First-principles data

1L-SnSe in the SnS-type phase, at -2% strain along the armchair axis with the other axis held, uniform polarization reversal at fixed lattice, s is the path length over all atoms by r²SCAN+rVV10 (remark: not checked against measurements) -> polar displacement of the metals along the armchair axis at s = 0.08 Å 0.26 Å, polar displacement of the metals along the armchair axis at s = 0.17 Å 0.19 Å, polar displacement of the metals along the armchair axis at s = 0.24 Å 0.14 Å, polar displacement of the metals along the armchair axis at s = 0.36 Å 0.04 Å, polar displacement of the metals along the armchair axis at s = 0.42 Å 0.00 Å